First-principles data

Within GFN1-xTB (tight binding), ordered Sn0.125Ge0.75Si0.125 (P3m1, No. 156) is found to have a volume of 24.9 Å³ per atom.
BaSnGe2O7 (Imma, No. 74) was studied in DFT (PBEsol), where its computed band gap equals 0.92 eV.